Computed values

r2SCAN meta-GGA gives LiRhGa2 (space group Fm-3m) an electronic MFP λe (T = 300 K) of 5.176 nm.